DFT results

Compound & Case & Theory & Remark & Result \\
\hline
amorphous In-Zn oxide (In:Zn = 2:1) & O atom (bonded to 2 In and 2 Zn; to 2 In and 1 Zn without the defect; 2.47 Å from the defect) at interstitial H (charge -1; as H on metal; nearest metals In at 1.9 Å, In at 2.0 Å, Zn at 2.5 Å, Zn at 2.8 Å and In at 3.0 Å) & r²SCAN & such values missed their lab check; a learned potential made the glass; usually not the lowest form at this charge & NQCC C_Q for ¹⁷O 2.14 MHz; EFG asymmetry parameter η 0.59 \\
amorphous Ga-Zn mixed oxide with a molar Ga-to-Zn ratio of 1:1 & O atom (bonded to 2 Ga and 1 Zn at 1.80 to 1.98 Å), defect-free, quenched sample 4 & r2SCAN with semicore states & such values missed their lab check; a learned potential made the glass & NQCC C_Q for ¹⁷O 4.56 MHz \\
amorphous Ga-Zn oxide (Ga:Zn = 5:1) & O atom (bonded to 3 Ga; 2.65 Å from the defect) at an O vacancy with one H 2.9 Å away (charge -1; as H on metal; the missing O was bonded to 3 Ga; the metals nearest to the vacant site are Ga at 1.5 Å, Ga at 1.6 Å, Ga at 2.1 Å, Ga at 3.1 Å and Ga at 3.5 Å) & LAK on r2SCAN geometries & such values missed their lab check; a learned potential made the glass; metals trap two of the electrons & NQCC C_Q for ¹⁷O 5.99 MHz \\
amorphous In-Ga mixed oxide with a molar In-to-Ga ratio of 1:2 & O atom (bonded to 1 In and 2 Ga; 3.46 Å from the defect) at interstitial H (charge -1; as H on metal; nearest metals Ga at 1.5 Å, Ga at 2.8 Å, Ga at 3.0 Å, Ga at 3.3 Å and In at 3.4 Å) & LAK on r2SCAN geometries & such values missed their lab check; a learned potential made the glass; usually not the lowest form at this charge & NQCC C_Q for ¹⁷O 4.31 MHz \\
amorphous In-Ga-Zn oxide (In:Ga:Zn = 2:3:1) & O atom (bonded to 1 In and 2 Ga; 3.91 Å from the defect) at interstitial H (charge -1; as a hydroxyl; nearest metals Zn at 2.4 Å, Zn at 2.5 Å, In at 2.6 Å, Ga at 2.9 Å and Ga at 3.3 Å) & LAK on r2SCAN geometries & such values missed their lab check; a learned potential made the glass; metals trap two of the electrons, and in HSE06 such forms are almost never as stable as charge +1; includes a lasting rearrangement of the glass & NQCC C_Q for ¹⁷O 5.55 MHz \\
amorphous In-Ga mixed oxide with a molar In-to-Ga ratio of 1:5 & O atom (bonded to 1 In and 2 Ga; 3.20 Å from the defect) (the higher in coupling of 2 such) at an O vacancy (charge 0; the missing O was bonded to 3 Ga; nearest metals Ga at 1.4 Å, Ga at 1.6 Å, Ga at 2.8 Å, Ga at 3.2 Å and Ga at 3.4 Å) & HSE06 on r2SCAN geometries & such values missed their lab check; a learned potential made the glass & NQCC C_Q for ¹⁷O 5.51 MHz \\